orthorhombic Ca3Ni2Si7 (No. 65) by DFT-r2SCAN -> average Ca Bader charge 1.32 e, average Ni Bader charge -0.85 e, average Si Bader charge -0.32 e
MgPdAl (Pnma) by DFT-r2SCAN -> average Mg Bader charge 1.58 e, average Pd Bader charge -2.87 e, average Al Bader charge 1.29 e
hexagonal CaNi2H6 (No. 191) by DFT-r2SCAN -> average Ca Bader charge 1.53 e, average Ni Bader charge 0.29 e, average H Bader charge -0.35 e
MnIBr (P21/c) by r²SCAN+U+rVV10 -> average Mn Bader charge 1.28 e, average I Bader charge -0.59 e, average Br Bader charge -0.69 e
monoclinic TlCdO(AsO4) (No. 15) by DFT-r2SCAN -> average Tl Bader charge 1.72 e, average Cd Bader charge 1.40 e, average As Bader charge 2.78 e, average O Bader charge -1.18 e
C14 Laves phase SmRu2 by DFT-r2SCAN -> average Sm Bader charge 1.41 e, average Ru Bader charge -0.70 e
Sr3In3Ga (C2/m) by DFT-r2SCAN -> average Sr Bader charge 1.32 e, average In Bader charge -1.04 e, average Ga Bader charge -0.83 e
TlMo3O8 (C2/m) by r²SCAN+U -> average Tl Bader charge 0.88 e, average Mo Bader charge 2.55 e, average O Bader charge -1.07 e
Sc3Au (Immm) by DFT-r2SCAN -> average Au Bader charge -2.58 e
monoclinic Na3MnF7 (No. 8) by r²SCAN+U -> average Na Bader charge 0.91 e, average Mn Bader charge 2.27 e, average F Bader charge -0.72 e
Y7RuS5 (Cmc21) by DFT-r2SCAN -> average Y Bader charge 1.61 e, average Ru Bader charge -2.97 e, average S Bader charge -1.66 e
triclinic Cu2V3W(PO4)6 (No. 1) by r²SCAN+U -> average Cu Bader charge 1.14 e, average V Bader charge 2.14 e, average W Bader charge 3.07 e, average P Bader charge 3.90 e, average O Bader charge -1.47 e